Simulation summary

Q: What does DFT-HSE06 give for a slab cut parallel to the (11-20) plane of BiHgAs (~8 Å thick, outermost Hg replaced by Cd)?
A: The valence band maximum below the vacuum level is 4.15 eV.

Task: estimate the DFT (LDA) result for the (11-20) face of hexagonal Y$_2$CS (P6$_3$/mmc) (9.2 Å thick film).
Answer: valence band maximum below the vacuum level 3.63 eV

Task: estimate the DFT-HSE06 result for the (001) surface of YTiF6 (Fm-3m) (12.4 Å film).
Answer: valence band maximum below the vacuum level 5.71 eV

Q: What does DFT-PBEsol give for the (001) face of monoclinic VLuO$_4$ (P2/c) (7.6 Å thick film)?
A: The valence band maximum below the vacuum level is 7.34 eV.

Q: What does r2SCAN+rVV10 give for the (100) surface of Cd3Zn2S3Se2 (Imm2) (6.0 Å film)?
A: The valence band maximum below the vacuum level is 5.77 eV.

Q: What does SG4 give for the (010) face of monoclinic HgCd$_2$Se$_2$Te (Cm) (4.4 Å thick film)?
A: The valence band maximum below the vacuum level is 5.38 eV.

Task: estimate the TASK result for a slab cut parallel to the (10-10) plane of CdO (~13 Å thick, outermost O replaced by S).
Answer: valence band maximum below the vacuum level 5.56 eV

Task: estimate the DFT-HSE06 result for the (010) face of monoclinic GaIn$_2$P$_2$As (Cm) (4.1 Å thick film).
Answer: valence band maximum below the vacuum level 5.76 eV

Task: estimate the r2SCAN+D3(BJ) result for a 2D sheet of Ga3TeSeS (Cm) (1 monolayer) (remark: doubtful).
Answer: valence band maximum below the vacuum level 5.43 eV

Q: What does N12-SX give for the (110) face of orthorhombic VMgO$_3$ (Cmcm) (9.3 Å thick film)?
A: The valence band maximum below the vacuum level is 5.48 eV.

Q: What does r2SCAN+D3(BJ) give for a sheet of MgSn2O3 (Pmm2) (1 layer) (remark: doubtful)?
A: The valence band maximum below the vacuum level is 4.49 eV.

Task: estimate the TASK result for the (100) face of tetragonal Ga$_2$In$_2$BAs$_5$ (I-4m2) (4.0 Å thick film).
Answer: valence band maximum below the vacuum level 4.85 eV

Task: estimate the sX-LDA result for the (11-20) surface of PbCd2STe2 (P3m1) (11.7 Å film).
Answer: valence band maximum below the vacuum level 5.44 eV

Q: What does DFT (LDA) give for the (11-20) face of rhombohedral SnGe$_4$S$_2$Se$_3$ (R3m) (5.9 Å thick film) (remark: doubtful: the cells may differ in a second way, such as a distortion that only some of them made, so their differences needn't come from the stated change)?
A: The valence band maximum below the vacuum level is 4.91 eV.

Q: What does DFT-PBEsol give for the (010) face of monoclinic AlCa$_2$GeAs (P2$_1$/m) (12.7 Å thick film)?
A: The valence band maximum below the vacuum level is 3.68 eV.

Q: What does vdW-DF3-opt1 give for the (100) face of orthorhombic K$_2$RbI$_3$ (Immm) (10.0 Å thick film)?
A: The valence band maximum below the vacuum level is 5.44 eV.